Simulation summary

Q: What does r2SCAN+U and HSE06 give for monoclinic CuMgMn3O8 in Cm (remark: signs depend on the cell's orientation)?
A: The piezoelectric strain constant d11 is -0.6 pC/N, the piezoelectric strain constant d12 is 1.5 pC/N, the piezoelectric strain constant d13 is 0.4 pC/N, the piezoelectric strain constant d15 is 0.9 pC/N, the piezoelectric strain constant d24 is -2.5 pC/N and the piezoelectric strain constant d26 is 5.2 pC/N.

Task: estimate the r2SCAN+rVV10 and r2SCAN result for tetragonal Cd3BeTe4 in I-42m (remark: signs depend on the cell's orientation).
Answer: piezoelectric strain constant d14 -3.6 pC/N and piezoelectric strain constant d36 -1.6 pC/N

Q: What does r2SCAN+U and HSE06 give for triclinic MnSc2VO6 in P1 (remark: signs depend on the cell's orientation)?
A: The piezoelectric strain constant d31 is 1.1 pC/N, the piezoelectric strain constant d32 is 0.7 pC/N, the piezoelectric strain constant d33 is 4.4 pC/N, the piezoelectric strain constant d34 is 1.9 pC/N, the piezoelectric strain constant d35 is 6.5 pC/N and the piezoelectric strain constant d36 is -4.2 pC/N.

Task: estimate the r2SCAN+U and HSE06 result for Sc2Ti4O9 in Cc (remark: signs depend on the cell's orientation).
Answer: piezoelectric strain constant d11 1.2 pC/N, piezoelectric strain constant d12 0.3 pC/N, piezoelectric strain constant d13 -0.5 pC/N, piezoelectric strain constant d15 4.6 pC/N, piezoelectric strain constant d24 -1.7 pC/N and piezoelectric strain constant d26 0.7 pC/N

Task: estimate the r2SCAN result for Bi2O2(SO3) in P1 (remark: signs depend on the cell's orientation).
Answer: piezoelectric strain constant d31 -2.9 pC/N, piezoelectric strain constant d32 17.2 pC/N, piezoelectric strain constant d33 -22.8 pC/N, piezoelectric strain constant d34 19.8 pC/N, piezoelectric strain constant d35 -12.7 pC/N and piezoelectric strain constant d36 3.4 pC/N

Q: What does r2SCAN give for rhombohedral Li7SbO6 in R3 (remark: signs depend on the cell's orientation)?
A: The piezoelectric strain constant d11 is 3.8 pC/N, the piezoelectric strain constant d14 is -1.3 pC/N, the piezoelectric strain constant d15 is -4.6 pC/N, the piezoelectric strain constant d22 is -2.5 pC/N, the piezoelectric strain constant d31 is -1.0 pC/N and the piezoelectric strain constant d33 is -0.4 pC/N.

Q: What does r2SCAN give for TmNiBi in F-43m (remark: signs depend on the cell's orientation)?
A: The piezoelectric strain constant d14 is 4.0 pC/N.

Task: estimate the r2SCAN result for Sn3(PO4)F3 in R3 (remark: signs depend on the cell's orientation).
Answer: piezoelectric strain constant d11 10.0 pC/N, piezoelectric strain constant d14 0.0 pC/N, piezoelectric strain constant d15 -74.1 pC/N, piezoelectric strain constant d22 -11.1 pC/N, piezoelectric strain constant d31 -2.6 pC/N and piezoelectric strain constant d33 -16.8 pC/N

Task: estimate the r2SCAN result for CaGe4O9 in C2 (remark: signs depend on the cell's orientation).
Answer: piezoelectric strain constant d34 -8.8 pC/N and piezoelectric strain constant d36 -7.2 pC/N

Task: estimate the r2SCAN+rVV10 and r2SCAN result for thiogallate-type cadmium aluminum selenide (remark: signs depend on the cell's orientation).
Answer: piezoelectric strain constant d14 -6.6 pC/N, piezoelectric strain constant d15 -1.8 pC/N, piezoelectric strain constant d31 -1.5 pC/N and piezoelectric strain constant d36 -7.7 pC/N

Q: What does r2SCAN give for Mg3ZnS4 in P-43m (remark: signs depend on the cell's orientation)?
A: The piezoelectric strain constant d14 is 7.9 pC/N.

Q: What does r2SCAN give for monoclinic ZnTiSiO5 in Cc (remark: signs depend on the cell's orientation)?
A: The piezoelectric strain constant d11 is -8.1 pC/N, the piezoelectric strain constant d12 is -0.5 pC/N, the piezoelectric strain constant d13 is 7.0 pC/N, the piezoelectric strain constant d15 is -13.1 pC/N, the piezoelectric strain constant d24 is -0.5 pC/N and the piezoelectric strain constant d26 is -1.0 pC/N.

Task: estimate the r2SCAN result for TlVO2(SO4)·3H2O in P21 (remark: signs depend on the cell's orientation).
Answer: piezoelectric strain constant d34 -0.1 pC/N and piezoelectric strain constant d36 8.4 pC/N

Task: estimate the r2SCAN+U and HSE06 result for monoclinic MnPtSbO6 in Pc (remark: signs depend on the cell's orientation).
Answer: piezoelectric strain constant d11 -0.9 pC/N, piezoelectric strain constant d12 -0.3 pC/N, piezoelectric strain constant d13 0.8 pC/N, piezoelectric strain constant d15 0.8 pC/N, piezoelectric strain constant d24 0.9 pC/N and piezoelectric strain constant d26 0.4 pC/N

Task: estimate the r2SCAN+rVV10 and r2SCAN result for monoclinic ordered Mg0.5Cd0.5Se in Cm (remark: signs depend on the cell's orientation).
Answer: piezoelectric strain constant d11 -2.6 pC/N, piezoelectric strain constant d12 4.4 pC/N, piezoelectric strain constant d13 -1.5 pC/N, piezoelectric strain constant d15 -13.3 pC/N, piezoelectric strain constant d24 5.3 pC/N and piezoelectric strain constant d26 11.3 pC/N

Task: estimate the r2SCAN+rVV10 and r2SCAN result for orthorhombic BaAu2SnSe4 in C222_1 (remark: signs depend on the cell's orientation).
Answer: piezoelectric strain constant d14 5.9 pC/N, piezoelectric strain constant d25 3.2 pC/N and piezoelectric strain constant d36 -4.2 pC/N

Task: estimate the r2SCAN and HSE06 result for triclinic MnAl2SeS3 in P1 (remark: signs depend on the cell's orientation).
Answer: piezoelectric strain constant d31 -1.3 pC/N, piezoelectric strain constant d32 2.4 pC/N, piezoelectric strain constant d33 -1.1 pC/N, piezoelectric strain constant d34 0.4 pC/N, piezoelectric strain constant d35 -0.7 pC/N and piezoelectric strain constant d36 7.1 pC/N

Q: What does r2SCAN+rVV10 and r2SCAN give for rhombohedral caesium germanium chloride in R3m (remark: signs depend on the cell's orientation)?
A: The piezoelectric strain constant d15 is -13.9 pC/N, the piezoelectric strain constant d22 is 3.1 pC/N, the piezoelectric strain constant d31 is -7.0 pC/N and the piezoelectric strain constant d33 is -12.5 pC/N.

Task: estimate the r2SCAN+rVV10 and r2SCAN result for tetragonal SrSe3 in P-42_1m (remark: signs depend on the cell's orientation).
Answer: piezoelectric strain constant d14 -9.6 pC/N and piezoelectric strain constant d36 -4.5 pC/N

Q: What does PBEsol+U give for Sr6Ru3O14 in P3 (remark: signs depend on the cell's orientation)?
A: The piezoelectric strain constant d11 is 0.0 pC/N, the piezoelectric strain constant d14 is -1.2 pC/N, the piezoelectric strain constant d15 is -0.4 pC/N, the piezoelectric strain constant d22 is -1.7 pC/N, the piezoelectric strain constant d31 is -18.1 pC/N and the piezoelectric strain constant d33 is 48.8 pC/N.

Q: What does r2SCAN give for CsGa3 in I-4m2 (remark: signs depend on the cell's orientation)?
A: The piezoelectric strain constant d15 is 6.6 pC/N and the piezoelectric strain constant d31 is 0.0 pC/N.

Task: estimate the r2SCAN result for austinite (calcium zinc arsenate hydroxide) (remark: signs depend on the cell's orientation).
Answer: piezoelectric strain constant d14 -2.9 pC/N, piezoelectric strain constant d25 -0.5 pC/N and piezoelectric strain constant d36 -2.3 pC/N

Q: What does r2SCAN give for hexagonal La3CdAlS7 in P6_3 (remark: signs depend on the cell's orientation)?
A: The piezoelectric strain constant d14 is -0.2 pC/N, the piezoelectric strain constant d15 is 2.5 pC/N, the piezoelectric strain constant d31 is 18.4 pC/N and the piezoelectric strain constant d33 is -53.8 pC/N.

Task: estimate the r2SCAN and HSE06 result for Sr2RhRuO8 in P1 (remark: signs depend on the cell's orientation).
Answer: piezoelectric strain constant d21 -11.5 pC/N, piezoelectric strain constant d22 16.0 pC/N, piezoelectric strain constant d23 -2.2 pC/N, piezoelectric strain constant d24 -0.7 pC/N, piezoelectric strain constant d25 -7.0 pC/N and piezoelectric strain constant d26 -3.7 pC/N